Relaxed structures from a DFT study of CH3 adsorbed on Al-terminated Al3Ta(110) precovered with 8.6 CH3O per nm²

They can include metastable forms and reference structures, such as a clean host or a free molecule. Learned potentials proposed many of the starting structures, and made any amorphous part.

A slab (Al66C13H39O12Ta18), relaxed in rev-vdW-DF2 with the first 48 atoms held:
148
Lattice="10.8783 0 0 -2.7196 12.8247 0 0 0 25" pbc="T T F"
Al 1.36 2.138 6
Al 4.079 2.138 6
Al 6.799 2.138 6
Al 9.518 2.138 6
Al -1.36 6.412 6
Al 1.36 6.412 6
Al 4.079 6.412 6
Al 6.799 6.412 6
Al -1.36 10.687 6
Al 1.36 10.687 6
Al 4.079 10.687 6
Al 6.799 10.687 6
Al 0 0 7.36
Ta 2.72 0 7.36
Al 5.439 0 7.36
Ta 8.159 0 7.36
Ta 0 4.275 7.36
Al 2.72 4.275 7.36
Ta 5.439 4.275 7.36
Al 8.159 4.275 7.36
Al 0 8.55 7.36
Ta 2.72 8.55 7.36
Al 5.439 8.55 7.36
Ta 8.159 8.55 7.36
Al 1.36 2.138 8.72
Al 4.079 2.138 8.72
Al 6.799 2.138 8.72
Al 9.518 2.138 8.72
Al -1.36 6.412 8.72
Al 1.36 6.412 8.72
Al 4.079 6.412 8.72
Al 6.799 6.412 8.72
Al -1.36 10.687 8.72
Al 1.36 10.687 8.72
Al 4.079 10.687 8.72
Al 6.799 10.687 8.72
Ta 0 0 10.079
Al 2.72 0 10.079
Ta 5.439 0 10.079
Al 8.159 0 10.079
Al 0 4.275 10.079
Ta 2.72 4.275 10.079
Al 5.439 4.275 10.079
Ta 8.159 4.275 10.079
Ta 0 8.55 10.079
Al 2.72 8.55 10.079
Ta 5.439 8.55 10.079
Al 8.159 8.55 10.079
Al 4.072 2.136 11.441
Al 6.799 2.147 11.441
Al 9.49 2.145 11.445
Al 1.363 6.404 11.449
Al 4.085 6.399 11.438
Al 4.09 10.715 11.423
Al 1.35 2.131 11.454
Al 6.798 6.4 11.469
Al 9.516 6.404 11.461
Al -1.365 10.684 11.48
Al 1.36 10.688 11.46
Al 6.799 10.704 11.565
Ta 2.709 0.014 12.715
Ta 8.124 0.052 12.718
Ta -0.004 4.239 12.689
Ta 5.433 4.219 12.689
Ta 2.741 8.564 12.708
Ta 8.152 8.553 12.759
Al -0.005 0.034 12.895
Al 5.431 0.046 12.876
Al 2.716 4.276 12.907
Al 8.151 4.276 12.906
Al 0.011 8.532 12.926
Al 5.433 8.54 12.872
Al 4.023 10.639 14.082
Al 4.047 2.121 14.225
Al -1.3 6.356 14.219
Al 1.409 6.442 14.197
Al 4.114 6.405 14.152
Al 6.937 6.474 14.209
Al -1.423 10.741 14.242
Al 1.342 10.843 14.21
Al 1.349 2.13 14.253
Al 6.754 2.16 14.253
Al 9.509 2.184 14.275
O 5.645 11.313 14.742
Al 6.931 9.741 14.992
O 5.516 6.366 15.416
O 5.38 1.896 15.546
O 2.708 2.356 15.543
O 8.107 2.423 15.539
O 2.791 6.239 15.499
O 0.071 6.384 15.546
O 0.036 10.427 15.454
O 2.813 11.051 15.468
O -0.009 1.946 15.568
O 8.254 6.095 15.576
O 8.269 10.876 15.708
H 7.534 0.006 15.883
H 0.581 4.391 15.905
C 5.67 12.152 15.916
H 6.592 12.738 15.868
H 4.939 4.458 16.036
H 0.912 8.656 16.072
H -0.851 8.711 16.213
H 2.784 4.306 16.276
C 0.065 9.298 16.337
C 0.123 5.245 16.423
C 5.547 5.3 16.385
H 6.577 4.949 16.493
H 4.285 0.491 16.618
C 2.804 3.275 16.644
H 8.187 7.941 16.559
C 5.205 1.087 16.712
H -0.894 4.95 16.706
C 5.994 9.141 16.688
H 4.95 9.488 16.697
C 2.862 6.867 16.784
C 8.301 6.869 16.781
H 3.671 7.61 16.807
H 5.941 8.053 16.787
H 5.652 11.538 16.829
H 6.054 0.411 16.851
C 0.094 1.591 16.943
C 8.004 2.783 16.913
C 2.747 10.727 16.859
H 1.908 7.355 17.023
H 2.753 9.638 17.012
H 1.064 1.107 17.128
H 6.976 3.094 17.139
C -2.286 11.097 17.081
H -1.358 11.683 17.147
H 10.173 0.9 17.237
H 3.742 3.097 17.185
H 8.686 3.611 17.154
H 1.973 3.117 17.341
H 0.696 5.503 17.327
H 9.26 6.72 17.296
H 1.823 11.144 17.284
H 5.178 5.677 17.351
H 0.157 9.637 17.381
H 3.605 11.158 17.393
H 7.485 6.57 17.454
H 5.13 1.73 17.606
H 8.249 1.919 17.555
H 0.01 2.493 17.575
H 3.057 6.103 17.556
H 6.462 9.533 17.609
H -2.144 10.141 17.609
H 7.781 11.642 17.583

A slab (Al66C13H39O12Ta18), relaxed in rev-vdW-DF2 with the first 48 atoms held:
148
Lattice="10.8783 0 0 -2.7196 12.8247 0 0 0 25" pbc="T T F"
Al 1.36 2.138 6
Al 4.079 2.138 6
Al 6.799 2.138 6
Al 9.518 2.138 6
Al -1.36 6.412 6
Al 1.36 6.412 6
Al 4.079 6.412 6
Al 6.799 6.412 6
Al -1.36 10.687 6
Al 1.36 10.687 6
Al 4.079 10.687 6
Al 6.799 10.687 6
Al 0 0 7.36
Ta 2.72 0 7.36
Al 5.439 0 7.36
Ta 8.159 0 7.36
Ta 0 4.275 7.36
Al 2.72 4.275 7.36
Ta 5.439 4.275 7.36
Al 8.159 4.275 7.36
Al 0 8.55 7.36
Ta 2.72 8.55 7.36
Al 5.439 8.55 7.36
Ta 8.159 8.55 7.36
Al 1.36 2.138 8.72
Al 4.079 2.138 8.72
Al 6.799 2.138 8.72
Al 9.518 2.138 8.72
Al -1.36 6.412 8.72
Al 1.36 6.412 8.72
Al 4.079 6.412 8.72
Al 6.799 6.412 8.72
Al -1.36 10.687 8.72
Al 1.36 10.687 8.72
Al 4.079 10.687 8.72
Al 6.799 10.687 8.72
Ta 0 0 10.079
Al 2.72 0 10.079
Ta 5.439 0 10.079
Al 8.159 0 10.079
Al 0 4.275 10.079
Ta 2.72 4.275 10.079
Al 5.439 4.275 10.079
Ta 8.159 4.275 10.079
Ta 0 8.55 10.079
Al 2.72 8.55 10.079
Ta 5.439 8.55 10.079
Al 8.159 8.55 10.079
Al 4.072 2.136 11.441
Al 6.798 2.147 11.441
Al 9.49 2.145 11.445
Al 1.363 6.404 11.45
Al 4.085 6.399 11.437
Al 4.089 10.715 11.423
Al 1.35 2.131 11.454
Al 6.798 6.4 11.469
Al 9.516 6.404 11.461
Al -1.365 10.684 11.48
Al 1.36 10.688 11.461
Al 6.799 10.705 11.564
Ta 2.709 0.015 12.715
Ta 8.123 0.052 12.717
Ta -0.004 4.241 12.689
Ta 5.433 4.218 12.69
Ta 2.741 8.565 12.709
Ta 8.151 8.553 12.759
Al -0.005 0.034 12.895
Al 5.43 0.046 12.876
Al 2.716 4.276 12.906
Al 8.151 4.276 12.905
Al 0.01 8.53 12.928
Al 5.432 8.541 12.871
Al 4.112 6.407 14.15
Al 4.019 10.639 14.082
Al 4.047 2.12 14.226
Al -1.298 6.351 14.222
Al 1.406 6.439 14.198
Al 6.939 6.476 14.208
Al -1.426 10.741 14.243
Al 1.339 10.845 14.211
Al 1.349 2.132 14.253
Al 6.755 2.16 14.252
Al 9.51 2.185 14.274
O 5.642 11.314 14.741
Al 6.928 9.742 14.99
O 5.515 6.362 15.411
O 5.381 1.897 15.546
O 2.708 2.358 15.543
O 8.109 2.422 15.537
O 2.791 6.24 15.499
O 0.032 10.43 15.454
O 2.81 11.053 15.469
O -0.008 1.95 15.568
O 8.253 6.098 15.578
O 0.071 6.387 15.552
O 8.264 10.876 15.708
H 7.529 0.006 15.881
H 0.561 4.388 15.911
C 5.665 12.153 15.915
H 6.587 12.74 15.868
H 4.942 4.455 16.037
H 0.909 8.659 16.072
H -0.854 8.713 16.212
H 2.782 4.308 16.277
C 0.061 9.3 16.337
C 0.125 5.251 16.434
C 5.547 5.3 16.384
H 6.578 4.953 16.498
H 4.284 0.503 16.63
C 2.802 3.276 16.644
H 8.177 7.948 16.55
C 5.208 1.095 16.717
H -0.891 4.972 16.74
C 5.987 9.141 16.684
H 4.944 9.492 16.694
C 2.863 6.875 16.78
C 8.297 6.878 16.779
H 3.672 7.619 16.798
H 5.93 8.053 16.78
H 5.647 11.539 16.827
H 6.054 0.414 16.854
C 0.098 1.586 16.94
C 8.011 2.788 16.909
C 2.742 10.731 16.86
H 1.909 7.363 17.018
H 2.746 9.643 17.017
H 1.068 1.1 17.121
H 6.983 3.098 17.138
H 8.692 3.62 17.143
C -2.292 11.092 17.083
H 10.178 0.892 17.231
H 3.739 3.099 17.187
H -1.364 11.677 17.153
H 1.97 3.118 17.34
H 0.719 5.504 17.325
H 5.173 5.679 17.348
H 9.257 6.737 17.293
H 1.818 11.151 17.284
H 0.152 9.639 17.381
H 3.6 11.163 17.395
H 7.483 6.578 17.453
H 5.141 1.741 17.608
H 8.261 1.928 17.554
H 0.014 2.482 17.578
H 3.061 6.115 17.555
H 6.455 9.528 17.607
H 8.726 10.134 17.608
H 7.774 11.637 17.585

A slab (Al66C13H39O12Ta18), relaxed in rev-vdW-DF2 with the first 48 atoms held:
148
Lattice="10.8783 0 0 -2.7196 12.8247 0 0 0 25" pbc="T T F"
Al 1.36 2.138 6
Al 4.079 2.138 6
Al 6.799 2.138 6
Al 9.518 2.138 6
Al -1.36 6.412 6
Al 1.36 6.412 6
Al 4.079 6.412 6
Al 6.799 6.412 6
Al -1.36 10.687 6
Al 1.36 10.687 6
Al 4.079 10.687 6
Al 6.799 10.687 6
Al 0 0 7.36
Ta 2.72 0 7.36
Al 5.439 0 7.36
Ta 8.159 0 7.36
Ta 0 4.275 7.36
Al 2.72 4.275 7.36
Ta 5.439 4.275 7.36
Al 8.159 4.275 7.36
Al 0 8.55 7.36
Ta 2.72 8.55 7.36
Al 5.439 8.55 7.36
Ta 8.159 8.55 7.36
Al 1.36 2.138 8.72
Al 4.079 2.138 8.72
Al 6.799 2.138 8.72
Al 9.518 2.138 8.72
Al -1.36 6.412 8.72
Al 1.36 6.412 8.72
Al 4.079 6.412 8.72
Al 6.799 6.412 8.72
Al -1.36 10.687 8.72
Al 1.36 10.687 8.72
Al 4.079 10.687 8.72
Al 6.799 10.687 8.72
Ta 0 0 10.079
Al 2.72 0 10.079
Ta 5.439 0 10.079
Al 8.159 0 10.079
Al 0 4.275 10.079
Ta 2.72 4.275 10.079
Al 5.439 4.275 10.079
Ta 8.159 4.275 10.079
Ta 0 8.55 10.079
Al 2.72 8.55 10.079
Ta 5.439 8.55 10.079
Al 8.159 8.55 10.079
Al 1.354 6.43 11.445
Al 4.085 6.428 11.441
Al 6.802 6.419 11.45
Al -1.347 10.676 11.442
Al 1.346 10.677 11.441
Al 4.078 10.7 11.448
Al 1.361 2.121 11.536
Al 4.078 2.124 11.536
Al 6.803 2.149 11.473
Al 9.515 2.147 11.47
Al -1.362 6.42 11.454
Al 6.8 10.699 11.454
Ta 8.158 0.002 12.739
Ta 0.019 4.274 12.741
Ta 5.421 4.276 12.744
Ta 2.721 8.582 12.68
Ta 8.159 8.576 12.682
Ta 0 12.773 12.694
Al 2.72 4.375 12.79
Al 5.447 0.01 12.915
Al 10.869 0.006 12.917
Al 8.159 4.314 12.925
Al 5.442 8.511 12.88
Al 0 8.553 12.905
Al 6.724 2.1 14.245
Al 9.587 2.097 14.245
Al -1.361 6.439 14.211
Al 1.347 6.444 14.205
Al 4.104 6.445 14.21
Al 6.798 6.443 14.219
Al 6.743 10.646 14.21
Al -1.379 10.701 14.226
Al 1.383 10.703 14.222
Al 4.139 10.653 14.198
O 2.721 1.485 14.58
Al 1.321 2.928 14.706
Al 4.119 2.94 14.715
O 8.155 2.372 15.457
O 2.727 6.427 15.534
O 0.004 10.466 15.504
O 2.778 10.885 15.502
O 8.11 10.888 15.507
O 8.159 6.437 15.567
O -0.006 6.635 15.562
O 5.45 6.674 15.567
O 0.042 2.064 15.73
O 5.392 2.067 15.737
H 1.825 0.069 15.792
H 3.612 0.066 15.792
C 2.72 0.699 15.795
O 2.717 3.486 15.933
H 2.429 8.474 15.871
H 8.389 8.483 15.939
C 5.45 9.96 15.86
H 4.575 9.319 16.014
H 6.291 9.277 16.029
H 7.26 4.094 16.2
H 9.027 4.109 16.181
H 0.267 4.72 16.333
C 8.152 3.483 16.37
H 5.193 4.771 16.379
C 2.719 7.563 16.421
H -0.005 8.584 16.418
C 8.175 7.548 16.483
H 5.458 10.738 16.637
H 2.72 1.351 16.684
C 0.002 5.738 16.671
C 5.434 5.803 16.697
C 0.008 9.648 16.687
H 3.721 7.716 16.841
C 7.99 11.438 16.814
C 2.908 11.462 16.797
H 7.214 12.218 16.823
H 3.673 12.252 16.779
H 7.198 7.64 16.977
C -0.175 1.911 17.133
C 5.609 1.922 17.141
H -0.991 5.698 17.137
H -1.934 11.879 17.138
H 1.952 11.895 17.126
H 6.419 5.792 17.186
H 2.011 7.392 17.245
H 8.948 7.391 17.249
H 6.56 1.399 17.312
H 9.755 1.381 17.299
C 2.718 3.914 17.291
H 2.731 5.01 17.347
H -0.876 9.882 17.297
H 0.911 9.864 17.277
H 8.165 3.117 17.409
H 0.733 6.066 17.423
H 4.68 6.134 17.425
H 7.706 10.647 17.53
H 3.213 10.689 17.524
H 0.642 1.336 17.594
H 4.794 1.345 17.605
H -0.241 2.895 17.626
H 5.67 2.909 17.63
H 1.824 3.54 17.811
H 3.602 3.521 17.816

A slab (Al66C13H39O12Ta18), relaxed in rev-vdW-DF2 with the first 48 atoms held:
148
Lattice="10.8783 0 0 -2.7196 12.8247 0 0 0 25" pbc="T T F"
Al 1.36 2.138 6
Al 4.079 2.138 6
Al 6.799 2.138 6
Al 9.518 2.138 6
Al -1.36 6.412 6
Al 1.36 6.412 6
Al 4.079 6.412 6
Al 6.799 6.412 6
Al -1.36 10.687 6
Al 1.36 10.687 6
Al 4.079 10.687 6
Al 6.799 10.687 6
Al 0 0 7.36
Ta 2.72 0 7.36
Al 5.439 0 7.36
Ta 8.159 0 7.36
Ta 0 4.275 7.36
Al 2.72 4.275 7.36
Ta 5.439 4.275 7.36
Al 8.159 4.275 7.36
Al 0 8.55 7.36
Ta 2.72 8.55 7.36
Al 5.439 8.55 7.36
Ta 8.159 8.55 7.36
Al 1.36 2.138 8.72
Al 4.079 2.138 8.72
Al 6.799 2.138 8.72
Al 9.518 2.138 8.72
Al -1.36 6.412 8.72
Al 1.36 6.412 8.72
Al 4.079 6.412 8.72
Al 6.799 6.412 8.72
Al -1.36 10.687 8.72
Al 1.36 10.687 8.72
Al 4.079 10.687 8.72
Al 6.799 10.687 8.72
Ta 0 0 10.079
Al 2.72 0 10.079
Ta 5.439 0 10.079
Al 8.159 0 10.079
Al 0 4.275 10.079
Ta 2.72 4.275 10.079
Al 5.439 4.275 10.079
Ta 8.159 4.275 10.079
Ta 0 8.55 10.079
Al 2.72 8.55 10.079
Ta 5.439 8.55 10.079
Al 8.159 8.55 10.079
Al 6.82 2.144 11.445
Al 1.349 6.423 11.413
Al 4.091 6.425 11.413
Al -1.355 10.676 11.436
Al 6.792 10.72 11.427
Al 1.366 2.118 11.516
Al 4.085 2.111 11.519
Al 9.521 2.148 11.453
Al 6.799 6.42 11.453
Al 9.511 6.418 11.459
Al 1.36 10.669 11.465
Al 4.077 10.714 11.566
Ta 8.183 0.064 12.733
Ta 5.427 4.238 12.728
Ta 0.018 4.25 12.736
Ta 8.15 8.556 12.716
Ta 0.009 12.773 12.701
Al 2.718 4.337 12.819
Ta 2.733 8.562 12.781
Al 0.005 0.048 12.892
Al 5.445 0.045 12.91
Al 8.161 4.284 12.894
Al -0.015 8.518 12.896
Al 5.458 8.529 12.886
Al 1.405 6.441 14.073
Al 4.05 6.435 14.066
Al 6.836 10.639 14.081
Al -1.311 6.367 14.248
Al 6.771 6.351 14.226
Al -1.368 10.716 14.185
Al 1.433 10.725 14.241
Al 9.582 2.146 14.251
Al 6.721 2.16 14.259
O 2.717 1.448 14.58
Al 1.314 2.887 14.715
Al 4.102 2.917 14.721
O 5.238 11.231 14.871
Al 3.901 9.759 15.066
O -0.026 10.371 15.444
O 8.158 2.439 15.483
O 8.163 6.236 15.531
O 0.157 6.576 15.495
O 5.325 6.558 15.476
O 8.06 11.068 15.468
H 3.725 0.08 15.749
O 0.022 2.062 15.737
O 2.582 10.945 15.748
C 2.78 0.63 15.774
O 5.387 2.092 15.765
H -0.778 12.751 15.772
H 4.35 12.754 15.932
O 2.681 3.49 15.971
C 5.245 12.127 16.006
H 6.134 12.76 15.956
H -0.753 8.599 16.222
H 9.096 4.045 16.409
H 1.003 8.819 16.369
C 0.032 9.334 16.427
C 8.204 3.415 16.529
H 7.316 4.059 16.478
H 5.19 4.719 16.456
C 5.037 5.799 16.644
H 0.005 0.22 16.715
H 2.736 1.252 16.678
H 5.552 8.589 16.739
H 8.05 9.379 16.704
H 0.08 4.976 16.836
C 0.443 6.017 16.768
C 4.549 9.027 16.826
C 8.007 10.475 16.771
C -0.081 1.289 16.943
H 1.533 6.021 16.931
H 3.986 5.965 16.922
C 8.11 6.739 16.864
H 5.229 11.554 16.945
H 7.23 7.385 16.994
H 9.004 7.331 17.092
C 2.306 11.167 17.131
C 5.56 1.865 17.165
H 3.88 8.222 17.177
H 6.534 1.389 17.344
H 7.075 10.757 17.28
H 1.302 11.596 17.253
H 9.822 1.481 17.415
C 2.578 3.582 17.389
H -0.102 9.761 17.434
H -2.021 10.836 17.371
H 8.237 2.914 17.511
H 5.667 6.12 17.486
H 4.773 1.204 17.556
H 8.053 5.904 17.585
H -0.025 6.612 17.57
H 4.582 9.774 17.636
H 3.043 11.862 17.56
H 0.71 1.574 17.651
H 5.534 2.818 17.72
H 1.521 3.622 17.69
H 2.353 10.225 17.697
H 3.071 4.491 17.764
H 3.044 2.718 17.894

A slab (Al66C13H39O12Ta18), relaxed in rev-vdW-DF2 with the first 48 atoms held:
148
Lattice="10.8783 0 0 -2.7196 12.8247 0 0 0 25" pbc="T T F"
Al 1.36 2.138 6
Al 4.079 2.138 6
Al 6.799 2.138 6
Al 9.518 2.138 6
Al -1.36 6.412 6
Al 1.36 6.412 6
Al 4.079 6.412 6
Al 6.799 6.412 6
Al -1.36 10.687 6
Al 1.36 10.687 6
Al 4.079 10.687 6
Al 6.799 10.687 6
Al 0 0 7.36
Ta 2.72 0 7.36
Al 5.439 0 7.36
Ta 8.159 0 7.36
Ta 0 4.275 7.36
Al 2.72 4.275 7.36
Ta 5.439 4.275 7.36
Al 8.159 4.275 7.36
Al 0 8.55 7.36
Ta 2.72 8.55 7.36
Al 5.439 8.55 7.36
Ta 8.159 8.55 7.36
Al 1.36 2.138 8.72
Al 4.079 2.138 8.72
Al 6.799 2.138 8.72
Al 9.518 2.138 8.72
Al -1.36 6.412 8.72
Al 1.36 6.412 8.72
Al 4.079 6.412 8.72
Al 6.799 6.412 8.72
Al -1.36 10.687 8.72
Al 1.36 10.687 8.72
Al 4.079 10.687 8.72
Al 6.799 10.687 8.72
Ta 0 0 10.079
Al 2.72 0 10.079
Ta 5.439 0 10.079
Al 8.159 0 10.079
Al 0 4.275 10.079
Ta 2.72 4.275 10.079
Al 5.439 4.275 10.079
Ta 8.159 4.275 10.079
Ta 0 8.55 10.079
Al 2.72 8.55 10.079
Ta 5.439 8.55 10.079
Al 8.159 8.55 10.079
Al 4.072 2.136 11.441
Al 6.799 2.147 11.441
Al 9.49 2.145 11.445
Al 1.363 6.404 11.45
Al 4.085 6.399 11.437
Al 4.089 10.715 11.423
Al 1.35 2.131 11.454
Al 6.798 6.4 11.468
Al 9.516 6.404 11.461
Al -1.365 10.684 11.48
Al 1.36 10.688 11.461
Al 6.798 10.704 11.565
Ta 2.708 0.015 12.716
Ta 8.124 0.051 12.718
Ta -0.005 4.24 12.689
Ta 5.433 4.219 12.689
Ta 2.74 8.564 12.709
Ta 8.151 8.553 12.759
Al -0.005 0.034 12.896
Al 5.43 0.047 12.877
Al 2.716 4.276 12.906
Al 8.151 4.276 12.905
Al 0.01 8.531 12.927
Al 5.432 8.54 12.872
Al 4.019 10.638 14.082
Al 4.048 2.122 14.226
Al -1.301 6.354 14.22
Al 1.407 6.44 14.198
Al 4.114 6.404 14.151
Al 6.936 6.472 14.208
Al -1.427 10.74 14.244
Al 1.338 10.845 14.211
Al 1.349 2.133 14.252
Al 6.755 2.162 14.253
Al 9.51 2.183 14.274
O 5.642 11.312 14.741
Al 6.926 9.741 14.991
O 5.515 6.364 15.415
O 5.381 1.899 15.547
O 2.708 2.358 15.543
O 8.11 2.424 15.537
O 2.79 6.237 15.499
O 0.07 6.384 15.548
O 0.031 10.427 15.455
O 2.809 11.052 15.468
O -0.007 1.95 15.569
O 8.252 6.096 15.576
O 8.263 10.873 15.711
H 7.528 0.005 15.879
H 0.562 4.386 15.911
C 5.664 12.152 15.914
H 6.585 12.739 15.868
H 4.931 4.461 16.044
H 0.908 8.656 16.069
H -0.854 8.71 16.211
H 2.778 4.307 16.281
C 0.061 9.297 16.335
C 0.122 5.249 16.431
C 5.546 5.3 16.386
H 6.575 4.943 16.488
H 4.281 0.505 16.629
C 2.8 3.274 16.646
H 8.171 7.944 16.553
C 5.207 1.094 16.716
H -0.895 4.968 16.731
C 5.983 9.14 16.685
H 4.939 9.485 16.688
C 2.863 6.87 16.781
C 8.295 6.874 16.779
H 3.671 7.615 16.8
H 5.933 8.053 16.785
H 5.645 11.538 16.827
H 6.051 0.411 16.852
C 0.103 1.574 16.937
C 8.015 2.778 16.913
C 2.74 10.73 16.86
H 1.909 7.358 17.02
H 2.744 9.641 17.015
H 1.075 1.088 17.11
H 6.992 3.099 17.145
C -2.294 11.081 17.087
H 10.185 0.877 17.224
H 3.737 3.097 17.189
H 8.707 3.598 17.155
H -1.365 11.664 17.161
H 1.967 3.113 17.341
H 0.711 5.504 17.325
H 9.256 6.734 17.292
H 1.817 11.15 17.284
H 5.186 5.681 17.354
H 0.153 9.633 17.38
H 3.599 11.16 17.395
H 8.255 1.908 17.549
H 7.482 6.57 17.453
H 5.141 1.74 17.609
H 0.02 2.465 17.583
H 3.061 6.11 17.555
H 6.445 9.534 17.607
H 8.721 10.12 17.607
H 7.773 11.625 17.591

A slab (Al66C12H36O12Ta18), relaxed in rev-vdW-DF2 with the first 48 atoms held:
144
Lattice="10.8783 0 0 -2.7196 12.8247 0 0 0 25" pbc="T T F"
Al 1.36 2.138 6
Al 4.079 2.138 6
Al 6.799 2.138 6
Al 9.518 2.138 6
Al -1.36 6.412 6
Al 1.36 6.412 6
Al 4.079 6.412 6
Al 6.799 6.412 6
Al -1.36 10.687 6
Al 1.36 10.687 6
Al 4.079 10.687 6
Al 6.799 10.687 6
Al 0 0 7.36
Ta 2.72 0 7.36
Al 5.439 0 7.36
Ta 8.159 0 7.36
Ta 0 4.275 7.36
Al 2.72 4.275 7.36
Ta 5.439 4.275 7.36
Al 8.159 4.275 7.36
Al 0 8.55 7.36
Ta 2.72 8.55 7.36
Al 5.439 8.55 7.36
Ta 8.159 8.55 7.36
Al 1.36 2.138 8.72
Al 4.079 2.138 8.72
Al 6.799 2.138 8.72
Al 9.518 2.138 8.72
Al -1.36 6.412 8.72
Al 1.36 6.412 8.72
Al 4.079 6.412 8.72
Al 6.799 6.412 8.72
Al -1.36 10.687 8.72
Al 1.36 10.687 8.72
Al 4.079 10.687 8.72
Al 6.799 10.687 8.72
Ta 0 0 10.079
Al 2.72 0 10.079
Ta 5.439 0 10.079
Al 8.159 0 10.079
Al 0 4.275 10.079
Ta 2.72 4.275 10.079
Al 5.439 4.275 10.079
Ta 8.159 4.275 10.079
Ta 0 8.55 10.079
Al 2.72 8.55 10.079
Ta 5.439 8.55 10.079
Al 8.159 8.55 10.079
Al 9.519 2.15 11.45
Al 1.351 6.426 11.417
Al 4.095 6.434 11.415
Al -1.351 10.664 11.441
Al 1.351 10.67 11.447
Al 1.368 2.118 11.53
Al 4.076 2.114 11.536
Al 6.799 2.149 11.45
Al 6.797 6.429 11.466
Al 9.513 6.419 11.467
Al 4.074 10.71 11.464
Al 6.799 10.704 11.459
Ta 8.159 0.05 12.698
Ta 0.021 4.253 12.74
Ta 5.427 4.273 12.736
Ta 8.149 8.557 12.73
Ta -0.001 12.759 12.696
Al 2.722 4.351 12.814
Ta 2.718 8.559 12.75
Al 5.458 0.008 12.9
Al 10.86 0.018 12.896
Al 8.165 4.323 12.921
Al -0.019 8.51 12.9
Al 5.445 8.557 12.904
Al 1.385 6.433 14.086
Al 4.049 6.41 14.072
Al 6.763 2.116 14.224
Al 9.607 2.126 14.239
Al 4.016 10.643 14.235
Al -1.365 10.718 14.204
Al 1.347 10.714 14.216
Al 6.832 10.652 14.212
Al 6.73 6.407 14.271
Al 9.506 6.422 14.299
O 2.714 1.409 14.608
Al 4.14 2.817 14.643
Al 1.355 2.883 14.71
O 8.179 2.368 15.463
O 0.12 6.402 15.514
O 5.26 6.674 15.509
O -0.015 10.332 15.484
O 5.43 10.765 15.505
O 8.167 11.091 15.529
O 8.089 6.372 15.605
O 2.679 11.088 15.556
O 5.437 2.017 15.674
O 0.051 2.074 15.723
C 2.721 0.606 15.823
H -0.89 12.796 15.822
H 0.897 12.8 15.814
O 2.82 3.401 15.911
H 4.55 12.58 16.075
H 6.321 12.568 16.093
H 4.197 8.323 16.198
H -0.887 8.576 16.154
H 0.893 8.602 16.163
H 7.251 4.014 16.321
H 9.043 4.064 16.284
C 5.429 11.968 16.31
C 8.167 3.416 16.436
H 2.907 5.424 16.423
C -0.006 9.202 16.355
C 5.076 7.721 16.476
H 5.949 8.389 16.503
H 2.726 1.261 16.708
H 8.11 9.429 16.803
C 8.167 10.531 16.842
C 3.081 4.424 16.858
C 0.307 6.245 16.915
H 2.643 9.515 16.947
C 2.636 10.617 16.901
H 0.177 0.439 17.024
H 5.278 0.433 17.03
C -0.038 1.517 17.04
C 5.515 1.506 17.009
C 7.918 6.39 17.022
H 4.138 4.38 17.174
H 0.195 5.183 17.202
H 1.316 6.582 17.2
H 6.9 6.061 17.276
H 6.531 1.65 17.399
H 9.826 1.667 17.435
H 8.065 7.411 17.415
H -0.016 9.532 17.407
H -1.789 10.824 17.365
H 7.308 10.902 17.416
H 1.717 10.983 17.386
H 5.417 11.688 17.377
H 8.2 2.991 17.455
H 8.631 5.718 17.518
H -0.421 6.845 17.478
H 4.915 7.274 17.473
H 3.501 10.99 17.465
H 0.682 2.019 17.706
H 4.804 2.043 17.656
H 2.434 4.296 17.742
